First-principles data

BiBa2K2Sb (space group P-4m2), biaxially strained by -2.25% in the (100) plane, cell otherwise fixed by r2SCAN → energy relative to the unstrained cell 7.182 meV/atom, mean in-plane stress, positive in tension -1.119 GPa
gamma-H4NBr (space group P4/nmm), +1.5% [100] uniaxial strain, lateral dimensions fixed by r2SCAN+D3(BJ) → energy relative to the unstrained cell 0.235 meV/atom, uniaxial stress, positive in tension 0.449 GPa
hexagonal diamond Sn, under biaxial strain of -1% in the (0001) plane by MACE-MPA-0 (machine-learned potential) → energy relative to the unstrained cell 1.615 meV/atom, mean in-plane stress, positive in tension -0.738 GPa
AgYSeS (space group P3m1), under biaxial strain of +0.5% in the (0001) plane by MS-B86bl → energy relative to the unstrained cell 0.317 meV/atom, mean in-plane stress, positive in tension 0.494 GPa
GaKSe2 (space group C2/c), biaxially strained by +2.4% in the (001) plane, cell otherwise fixed by PBEsol → energy relative to the unstrained cell 2.902 meV/atom, mean in-plane stress, positive in tension 0.615 GPa
AgInTe2 (space group I-42d), -2.4% biaxial strain in the (100) plane by r2SCAN → energy relative to the unstrained cell 5.199 meV/atom, mean in-plane stress, positive in tension -1.033 GPa
orthorhombic VInO4, +2.25% [010]/[001] shear strain by BLYP → energy relative to the unstrained cell 1.331 meV/atom, shear stress 0.872 GPa
Sr2P2O7 (space group C2/m), +1.12% [001]/[010] shear strain by MACE-MPA-0 (machine-learned potential) → energy relative to the unstrained cell 0.201 meV/atom, shear stress 0.379 GPa
rock-salt CaO (space group Fm-3m), +1.6% biaxial strain in the (111) plane by PBEsol → energy relative to the unstrained cell 5.145 meV/atom, mean in-plane stress, positive in tension 3.720 GPa
Ge2SiC (space group Pmm2), under biaxial strain of +1.5% in the (001) plane by optPBE-vdW (remark: doubtful: the k-mesh, or the interpolation on it, may be too coarse) → energy relative to the unstrained cell 3.996 meV/atom, mean in-plane stress, positive in tension 2.626 GPa
Ge5Si3 (space group Cm), under biaxial strain of -2% in the (010) plane by PBEsol → energy relative to the unstrained cell 9.881 meV/atom, mean in-plane stress, positive in tension -3.734 GPa
InKC2O6 (space group R-3), under biaxial strain of -0.8% in the (0001) plane by LDA → energy relative to the unstrained cell 0.638 meV/atom, mean in-plane stress, positive in tension -0.901 GPa
MgO (space group Fm-3m), +1.6% uniaxial strain along [110], other dimensions held by PBEsol → energy relative to the unstrained cell 2.424 meV/atom, uniaxial stress, positive in tension 5.100 GPa
Au2RbK2CsP2 (space group Pm), under biaxial strain of +2% in the (001) plane by r2SCAN+D3(BJ) → energy relative to the unstrained cell 1.731 meV/atom, mean in-plane stress, positive in tension 0.448 GPa
Be6S5O (space group P31m), -0.8% biaxial strain in the (0001) plane by PBEsol → energy relative to the unstrained cell 1.426 meV/atom, mean in-plane stress, positive in tension -2.162 GPa
Al2BAs3 (space group I-4m2), under biaxial strain of +1.5% in the (001) plane by SCAN+rVV10 → energy relative to the unstrained cell 4.115 meV/atom, mean in-plane stress, positive in tension 2.224 GPa